Simulation summary

the gas-phase abstraction Ru(EtCp)(dmpd) + H → Ru(cyclo[C(CHCH3)CHCHCHCH])(dmpd) + H2, dmpd: 2,4-dimethylpentadienyl | r2SCAN-D4//ωB97X-D3(BJ) (remark: the same calculation in ωB97M-V missed its lab check on activation energies) | enthalpic barrier at 298 K from infinitely separated reactants along the doublet reaction path -8.6 kJ/mol
gas-phase reaction ZrCl3(NHiPr) → ZrHCl3 + HN=CMe2 | ωB97M-V//PBE0-D3(BJ) (remark: not checked against measurements; the saddle lies below the separated products) | ΔH‡ (298 K), one step 145.3 kJ/mol | Gibbs activation energy of the one-step reaction at 298 K and 1 bar 148 kJ/mol | Gibbs activation energy of the one-step reaction at 500 K and 1 bar 148 kJ/mol | Gibbs activation energy of the one-step reaction at 700 K and 1 bar 148 kJ/mol
gas-phase reaction GaH2(OEt) → GaH + EtOH | PBE0-D3(BJ) (remark: not checked against measurements) | ΔH‡ (298 K), one step 222.8 kJ/mol | ΔS‡ (298 K, 1 bar), one step 5 J/(mol K)
gas-phase reaction Zr(OtBu)4 + NH3 → Zr(NH2)(OtBu)3 + tBuOH | PBE0-D3(BJ) (remark: not checked against measurements; the saddle lies below the separated products; the barrier from the reactants' complex may be much higher) | enthalpy of activation at 298 K (one step, relative to separated reactants) 30.5 kJ/mol | ΔS‡ (298 K, 1 bar), one step, relative to separated reactants -204 J/(mol K)
gas-phase oxidative addition WCp2 + HCl → WHCp2Cl | PBE0-D3(BJ)//ωB97X-D3(BJ) (remark: the same calculation in ωB97M-V missed its lab check on activation energies; strong spin-orbit coupling is left out) | enthalpic barrier at 298 K from infinitely separated reactants along the singlet reaction path 18.8 kJ/mol
the gas-phase ligand exchange Pt(CH3)2(CO)2 + AlCl3 → Pt(CH3)Cl(CO)2 + Al(CH3)Cl2 | PW6B95-D3(BJ)//ωB97X-D3(BJ) (remark: not checked against measurements; the saddle lies below the separated products) | enthalpic barrier at 298 K from infinitely separated reactants along the singlet reaction path -0.1 kJ/mol
gas-phase reaction Si(CH3)3(OCH3) + cyclo[CH2SiH2CH2SiH2] → Si(CH3)3(CH2SiH2CH2SiH2OCH3), second reactant: a molecular model of a carbosilane ring of two Si; surface modeled: a low-k organosilicate | PBE0-D3(BJ)//ωB97X-D3(BJ) (remark: not checked against measurements) | enthalpic barrier at 298 K from infinitely separated reactants along the singlet reaction path 156.7 kJ/mol
gas-phase oxidative addition Ru(C2H5)Cp(CO) + HCl → RuH(C2H5)CpCl(CO) | ωB97M-V//ωB97X-D3(BJ) (remark: this method missed its lab check on activation energies) | enthalpic barrier at 298 K from infinitely separated reactants along the singlet reaction path 27.8 kJ/mol